First-principles data

crystal & space group & measured & functional & remark & ΔEf [eV/atom] \\
\hline
Sc6Te3SeS2 & C2/m, #12 & - & r2SCAN & - & -1.7 \\
ScCuOS & P4/nmm, #129 & - & PBEsol & - & -2.0 \\
Ag3AuCu2Ga4 & Amm2 & - & HSE06 & doubtful: it includes the strain energy of another functional's geometry & 0.0 \\
HfZr2S6 & P-31m, #162 & - & rev-vdW-DF2 & - & -1.7 \\
ordered Mg0.2Cd0.8S & I-4m2, #119 & - & r2SCAN & - & -1.0 \\
ordered Mg0.5Cd0.25Hg0.25Se & Cm, #8 & - & r2SCAN & - & -1.0 \\
TiNb2Ga2 & P4/mbm, #127 & - & HSE06 & doubtful: it includes the strain energy of another functional's geometry & -0.5 \\
VO2 (vanadium dioxide) & Cmcm, #63 & VO2 (P21/c): formation enthalpy = -172 kcal/mol (298 K) & optB88-vdW & doubtful: it includes the strain energy of another functional's geometry & -2.6 \\